AgCuSe (copper silver selenide) (P4/nmm); vdW-DF-C09; calculated VBM–CBM gap 0.00 eV
Al5PAs4 (R3m), +1% biaxial strain in the (0001) plane; hybrid DFT (HSE06); calculated VBM–CBM gap 2.07 eV
Br₆GeK₂ (P4/mnc); PBE+D3(BJ); calculated VBM–CBM gap 0.90 eV
HfMo₃N₄ (hafnium molybdenum nitride) (P3̄m1), +6.75% shear strain between [1-100] and [0001]; DFT (PBEsol); calculated VBM–CBM gap 0.00 eV